Calculated properties

When a 2-atom Cu cluster on α-cristobalite SiO₂(101) at 4.9 Cl nm⁻² (energetically preferred flat adsorption geometry) is calculated with r²SCAN+rVV10, the minimum Cu–Cu distance within the cluster is 2.20 Å, the shortest bond length to surface Cl is 2.27 Å, the Q_Bader of the cluster is 0.04 e, the cluster-projected net spin moment, Hirshfeld scheme is 0.0 μ_B and the cluster/support interaction energy with the isolated cluster kept at its adsorbed geometry (positive for attraction) is 1.08 eV.

When copper cluster (2 atoms) on α-phase Al₂O₃(0001) (fluorinated, 15.3 μ-F per nm²) (energetically preferred flat adsorption geometry) is calculated with r²SCAN+rVV10, the minimum Cu–Cu distance within the cluster is 2.18 Å, the shortest bond length to surface F is 3.08 Å, the Q_Bader of the cluster is 0.06 e, the cluster-projected net spin moment, Hirshfeld scheme is 0.0 μ_B and the cluster/support interaction energy with the isolated cluster kept at its adsorbed geometry (positive for attraction) is 0.23 eV.

We ran r²SCAN+rVV10 on a 3-atom Cu cluster on bare Ge(100), with buckled dimers (p(2×2)) (lowest heaped or upright form) (remark: may include a change of the surface itself; an atom lies within the surface) and found that its minimum Cu–Cu distance within the cluster is 2.52 Å, its shortest bond length to surface Ge is 2.37 Å, its Q_Bader of the cluster is 0.28 e, its cluster-projected net spin moment, Hirshfeld scheme is 0.0 μ_B and its cluster/support interaction energy with the isolated cluster kept at its adsorbed geometry (positive for attraction) is 7.01 eV.

When a 6-atom Cu cluster on bare hexagonal La2O3(0001) (most stable 3D or vertical isomer) is calculated with r²SCAN+rVV10, the minimum Cu–Cu distance within the cluster is 2.22 Å, the shortest bond length to surface O is 1.92 Å, the Q_Bader of the cluster is 0.00 e, the cluster-projected net spin moment, Hirshfeld scheme is 0.0 μ_B and the cluster/support interaction energy with the isolated cluster kept at its adsorbed geometry (positive for attraction) is 4.71 eV.